Calculated properties

With GGA-PBEsol, we obtain for ZnRhF6 (R-3) (+0.8% biaxial strain in the (0001) plane) a lowest optical phonon at the zone centre (negative if imaginary) of 123.4 cm⁻¹. With r²SCAN, we obtain for ZnWO4 (P2/c) a lowest optical phonon at the zone centre (negative if imaginary) of 87.19 cm⁻¹. Calculations on hexagonal CaNaAt3 (#194) (at 3 GPa) with GAM yield a lowest optical phonon at the zone centre (negative if imaginary) of -68.32 cm⁻¹, a mean electronic relative permittivity of 4.355, a long-wavelength refractive index (mean over directions) of 2.087 and a birefringence (extraordinary less ordinary index) of -0.075. With optPBE-vdW, we obtain for BaN6 (Fddd) a lowest optical phonon at the zone centre (negative if imaginary) of 38.47 cm⁻¹. With r²SCAN, we obtain for tetragonal ordered CdS0.6Te0.4 (#119) (-0.75% uniaxial strain along [001]) a lowest optical phonon at the zone centre (negative if imaginary) of 28.31 cm⁻¹. With HSE, we obtain for tetragonal NbTaN (#129) a lowest optical phonon at the zone centre (negative if imaginary) of 100.9 cm⁻¹. With MACE-MPA-0 (machine-learned potential), we obtain for tetragonal Au2TiNb2 (#139) a lowest optical phonon at the zone centre (negative if imaginary) of 93.07 cm⁻¹. Calculations on trigonal ordered In0.75Al0.25As0.5Sb0.5 (#156) (-1% uniaxial strain along [0001]) with GAM yield a lowest optical phonon at the zone centre (negative if imaginary) of 31.35 cm⁻¹. Calculations on orthorhombic Al5N2P3 (#44) (on the lattice of Al5N2As3) with GGA-PBEsol yield a lowest optical phonon at the zone centre (negative if imaginary) of 122.8 cm⁻¹. With HSE06+D3, we obtain for SnO2 (Ibam) (at 6 GPa) a lowest optical phonon at the zone centre (negative if imaginary) of 101.2 cm⁻¹. Calculations on tetragonal BeMg2N2 (#139) with GGA-PBEsol yield a lowest optical phonon at the zone centre (negative if imaginary) of 242.9 cm⁻¹, a mean lattice thermal conductivity at 300 K of 21.09 W/(m K), a lattice thermal conductivity across the c axis at 300 K of 22.64 W/(m K), a lattice thermal conductivity along the c axis at 300 K of 17.99 W/(m K) and a mean lattice thermal conductivity at 300 K with a single isotope of each element of 22.43 W/(m K). Calculations on MnNi7 (Fm-3m) (-2.25% biaxial strain in the (001) plane, other dimensions held) with GGA-PBEsol yield a lowest optical phonon at the zone centre (negative if imaginary) of 150.6 cm⁻¹. With r²SCAN, we obtain for cubic Ag3AsO4 (#218) (+1% biaxial strain in the (001) plane) a lowest optical phonon at the zone centre (negative if imaginary) of -29.17 cm⁻¹. With r2SCAN+D3(BJ), we obtain for rhombohedral CS2 (#167) (at 4 GPa) a lowest optical phonon at the zone centre (negative if imaginary) of 28.94 cm⁻¹. Calculations on SnTe (P63mc) with r2SCAN+rVV10 yield a lowest optical phonon at the zone centre (negative if imaginary) of 18.51 cm⁻¹. With r2SCAN+rVV10, we obtain for trigonal Bi2Sn2Te5 (#164) a lowest optical phonon at the zone centre (negative if imaginary) of 23.90 cm⁻¹. Calculations on hexagonal MgY5 (#187) with PET-OMAD-S (machine-learned potential) yield a lowest optical phonon at the zone centre (negative if imaginary) of 37.86 cm⁻¹. With MACE-MPA-0 (machine-learned potential), we obtain for monoclinic AlHgSBr (#8) (remark: doubtful: it relaxed to a cell whose proportions differ from the given one's by over 8%) a lowest optical phonon at the zone centre (negative if imaginary) of 12.54 cm⁻¹. With AM05, we obtain for gamma-TiAl (P4/mmm) a lowest optical phonon at the zone centre (negative if imaginary) of 275.9 cm⁻¹. With GGA-PBEsol, we obtain for trigonal Mo2NbSiC4 (#156) a lowest optical phonon at the zone centre (negative if imaginary) of 107.7 cm⁻¹. Calculations on CaCo2O6 (P-31m) (on the lattice of CaIr2O6) with GGA-PBEsol yield a lowest optical phonon at the zone centre (negative if imaginary) of 133.7 cm⁻¹. Calculations on monoclinic NbTa2CN2 (#6) (+4.5% shear strain between [100] and [010]) with r²SCAN yield a lowest optical phonon at the zone centre (negative if imaginary) of 129.6 cm⁻¹. With GGA-PBEsol, we obtain for tetragonal B4NPAs2 (#115) a lowest optical phonon at the zone centre (negative if imaginary) of 57.44 cm⁻¹. With GGA-PBEsol, we obtain for rhombohedral Al5Ga2N7 (#160) a lowest optical phonon at the zone centre (negative if imaginary) of 82.82 cm⁻¹, a mean electronic relative permittivity of 4.967, a mean lattice thermal conductivity at 300 K of 117.4 W/(m K), a lattice thermal conductivity across the c axis at 300 K of 147.1 W/(m K), a lattice thermal conductivity along the c axis at 300 K of 57.89 W/(m K) and a mean lattice thermal conductivity at 300 K with a single isotope of each element of 123.6 W/(m K).